When BaTiO3 (phase not stated) is measured, the electron affinity is 3.82 eV (conduction band minimum relative to vacuum).
Task: estimate the r2SCAN result for a (001)-oriented surface of BaTiO<sub>3</sub> (C222<sub>1</sub>) (terminated by BaO<sub>2</sub> (out of BaO<sub>3</sub>) over Ti, from the bulk band edges).
Answer: electron affinity χ 2.19 eV

Task: estimate the HSE06 result for the (010) surface of Ba2YInS5 (Cmc21) (ending in S over InS, from the bulk band edges).
Answer: electron affinity χ 3.97 eV

Task: estimate the r2SCAN+rVV10 result for the (100) surface of CuP10 (P-1) (ending in 4 P over 3 P, from the bulk band edges).
Answer: electron affinity χ 3.99 eV

Q: What does r2SCAN+U give for a (010)-oriented surface of orthorhombic FeGaO<sub>3</sub> (terminated by O over half a layer of O and Fe, from the bulk band edges)?
A: The electron affinity χ is 4.82 eV.

Q: What does r2SCAN give for a (211)-oriented surface of BiCu<sub>2</sub>O<sub>4</sub> (I4<sub>1</sub>/a) (terminated by Cu over O, from the bulk band edges)?
A: The electron affinity χ is 5.15 eV.

Task: estimate the HSE06 result for the (010) surface of Sr2AgIrO6 (P-1) (ending in O over O and O, from the bulk band edges).
Answer: electron affinity χ 4.67 eV

Task: estimate the r2SCAN+U result for the (31-1) surface of Ba2LaMoO6 (C2/m) (ending in O over O and O, from the bulk band edges).
Answer: electron affinity χ 2.83 eV

Task: estimate the HSE06 result for the (211) surface of LaCu2O4 (I41/a) (ending in O over LaO, from the bulk band edges).
Answer: electron affinity χ 4.34 eV

Task: estimate the HSE06 result for a (001)-oriented surface of MgGa<sub>2</sub>SiAs<sub>4</sub> (I-42m) (terminated by half a layer of Ga over 2 As, from the bulk band edges).
Answer: electron affinity χ 3.70 eV

Task: estimate the HSE06 result for a (100)-oriented surface of monoclinic CaGa<sub>2</sub>O<sub>4</sub> (terminated by half a layer of Ca over O, from the bulk band edges).
Answer: electron affinity χ 2.13 eV

Q: What does r2SCAN give for a (100)-oriented surface of Na<sub>4</sub>Be<sub>2</sub>SnSi<sub>6</sub>O<sub>18</sub>·2H<sub>2</sub>O (C2/c) (terminated by half a layer of Be over 2 O, from the bulk band edges)?
A: The electron affinity χ is 2.22 eV.

Q: What does r2SCAN give for a (001)-oriented surface of K<sub>2</sub>Y<sub>4</sub>Cu<sub>4</sub>Se<sub>9</sub> (C2/m) (terminated by Se over KCu, from the bulk band edges)?
A: The electron affinity χ is 3.25 eV.

Q: What does r2SCAN+rVV10 give for a (101)-oriented surface of RbPrTe<sub>4</sub> (P4/nbm) (terminated by Te over Te and RbPr, from the bulk band edges) (remark: 4f levels left out)?
A: The electron affinity χ is 3.40 eV.

Q: What does r2SCAN give for a (110)-oriented surface of Ta<sub>4</sub>Rh<sub>5</sub>Sb<sub>5</sub> (I-4) (terminated by Rh over TaSb, from the bulk band edges)?
A: The electron affinity χ is 3.57 eV.

Task: estimate the HSE06 result for a (11-1)-oriented surface of ZrGe<sub>2</sub>O<sub>6</sub> (C2/c) (terminated by O over Ge, from the bulk band edges).
Answer: electron affinity χ 3.39 eV

Q: What does r2SCAN give for the (11-1) surface of Cd2Si2AsP3 (C2) (ending in P over Si, from the bulk band edges)?
A: The electron affinity χ is 3.95 eV.

Task: estimate the HSE06 result for a (10-1)-oriented surface of AgCrF<sub>4</sub> (P2<sub>1</sub>/c) (terminated by F over F and AgCr, from the bulk band edges).
Answer: electron affinity χ 4.03 eV

Task: estimate the HSE06 result for a (001)-oriented surface of ZnInGaTe<sub>3</sub>S (P1) (terminated by half a layer of Ga over 2 Te, from the bulk band edges).
Answer: electron affinity χ 3.48 eV

Q: What does HSE06 give for a (011)-oriented surface of C<sub>8</sub>H<sub>12</sub>Cu<sub>2</sub>O<sub>8</sub>P<sub>2</sub> (P2<sub>1</sub>/c) (terminated by half a layer of H over 3 H, from the bulk band edges)?
A: The electron affinity χ is 3.44 eV.

Q: What does HSE06 give for a (100)-oriented surface of RbNaO (P4/nmm) (terminated by half a layer of RbNaO over RbNaO, from the bulk band edges)?
A: The electron affinity χ is -0.88 eV.

Q: What does HSE06 give for a (100)-oriented surface of orthorhombic LiTiO(PO<sub>4</sub>) (terminated by O over O, Ti, O<sub>2</sub>P and O, from the bulk band edges)?
A: The electron affinity χ is 6.54 eV.

Q: What does HSE06 give for a (010)-oriented surface of aluminium cyclohexaphosphate (AlP<sub>3</sub>O<sub>9</sub>) (terminated by O over PO<sub>3</sub>, from the bulk band edges)?
A: The electron affinity χ is 2.71 eV.

Task: estimate the HSE06 result for the (100) surface of Cs2Te2 (Pbam) (ending in Cs over Te, from the bulk band edges).
Answer: electron affinity χ 0.76 eV

Q: What does HSE06 give for a (100)-oriented surface of BiSc<sub>3</sub>S<sub>6</sub> (P2<sub>1</sub>/m) (terminated by S over Sc and S, from the bulk band edges)?
A: The electron affinity χ is 3.68 eV.

Q: What does r2SCAN give for a (110)-oriented surface of AgBi<sub>3</sub>O<sub>6</sub> (P2/m) (terminated by O over O and O, from the bulk band edges)?
A: The electron affinity χ is 4.96 eV.

Q: What does HSE06 give for a (101)-oriented surface of AgFe(SO<sub>4</sub>)<sub>2</sub> (C2/m) (terminated by O over O and 2 O, from the bulk band edges)?
A: The electron affinity χ is 5.80 eV.

Task: estimate the HSE06 result for a (010)-oriented surface of Cu<sub>2</sub>HgSiSeS<sub>3</sub> (Cm) (terminated by Cu over S, from the bulk band edges).
Answer: electron affinity χ 4.76 eV

Task: estimate the r2SCAN+rVV10 result for a (11-20)-oriented surface of CdAlSbS (R3m) (terminated by CdAlSbS over CdAlSbS, from the bulk band edges).
Answer: electron affinity χ 4.46 eV

Q: What does HSE06 give for the (2-10) surface of Li2CuW2O8 (P-1) (ending in O (out of CuO4) over Li (out of LiO2), 2 O (out of LiO2), W, CuO3 (out of CuO4) and W, from the bulk band edges)?
A: The electron affinity χ is 4.75 eV.

Q: What does r2SCAN+rVV10 give for a (-111)-oriented surface of ordered SnSe<sub>1.5</sub>S<sub>0.5</sub> (P-1) (terminated by Se over S, from the bulk band edges)?
A: The electron affinity χ is 5.58 eV.

Q: What does r2SCAN+rVV10 give for a (110)-oriented surface of Sr<sub>5</sub>Ge<sub>2</sub>P<sub>6</sub> (Pbam) (terminated by Sr over P, Sr and GeP, from the bulk band edges)?
A: The electron affinity χ is 1.91 eV.

Experimentally, PbSe (Fm-3m) has an electron affinity of 4.2 eV.
Q: What does HSE06 give for a (111)-oriented surface of PbSe (Cmcm) (terminated by PbSe over PbSe, from the bulk band edges)?
A: The electron affinity χ is 3.68 eV.